crystal; space group; theory; remark; result
Sb2AsP; Cm; r2SCAN+rVV10; -; "average Bader volume per Sb atom 26.8 Å3; average Bader volume per As atom 26.2 Å3; average Bader volume per P atom 25.6 Å3"
In2GaSn; P4/mmm; r²SCAN; metallic, and in good metals electrons carry most of the heat; "B/G 10.8; speed of longitudinal sound waves 2.71 km s⁻¹; speed of sound (transverse waves) 0.78 km s⁻¹; average sound velocity 0.89 km s⁻¹; θD 91 K; minimum phonon thermal conductivity 0.28 W m-1 K-1"
NaCrTiS4; Cm; HSE; -; calculated energy gap 1.15 eV
europium hafnate pyrochlore; -; r²SCAN; -; "oxygen 2p occupation number per atom 4.9; occupied O 2p band center relative to the valence band maximum -2.35 eV"
Na2FeAlO4; P2/m; r2SCAN+U shifted to the HSE06 gap; -; "static refractive index n(0) 1.84; electronic dielectric constant 3.38; refractive index at 589 nm 1.88; birefringence Δn at long wavelengths 0.136; birefringence (λ = 589 nm) 0.159; Abbe value 24"
PdSBr3; C2/c; r2SCAN+rVV10; -; mean atomic volume 28.3 Å3/atom
ordered CdTe0.2S0.8; P3m1; r2SCAN+rVV10; -; "shear modulus 14.9 GPa; modulus of elasticity in tension 41.1 GPa; Poisson's coefficient ν 0.38; crystal density 5.07 g/cm3; bulk modulus of elasticity 57.1 GPa; universal anisotropic index 0.27"
MnTa2NbS8; Pmm2; r2SCAN+rVV10; -; E_f -1.06 eV/atom
BaNi4As2; Cmmm; r²SCAN; -; "hyperbolic spectral bandwidth Δ(ħω) 0.00 eV; average interband ε₂ between 800 and 2500 nm 33"
GaPO3S; P1; r²SCAN; -; "electron mass 20° off the ab-plane normal 0.46 m_e; effective electron mass in the a direction 0.49 m_e; electron effective mass at 19° from [01−1] 0.63 m_e"
CaMg2Cu4; I4/mmm; r²SCAN; -; crystal density 4.84 g/cm3
Zr6RhBi2; P-62m; r²SCAN; -; "minimum Zr–Rh interatomic distance 2.68 Å; minimum Zr–Bi interatomic distance 3.06 Å"
Fe2GaAl; Pmmm; r²SCAN; -; mean atomic volume 13.0 Å3/atom
Fr2PaOCl5; I4mm; r2SCAN+rVV10; -; "minimum Pa–O interatomic distance 1.84 Å; minimum Pa–Cl interatomic distance 2.64 Å; minimum Fr–Cl interatomic distance 3.71 Å"
Sr5Al6; P-6m2; r²SCAN; -; "plasma frequency ωp 2.37 eV; RMS Fermi velocity 3.27 ×10⁵ m/s; ρ·λ 32.6 ×10⁻¹⁶ Ω m²; ħω_p,min 2.31 eV; max. plasma freq. 2.48 eV; ρ0λ along the best axis 30.9 ×10⁻¹⁶ Ω m²"
Ti2PdIn; P4/mmm; r²SCAN; -; magnetic moment 0.00 μB per atom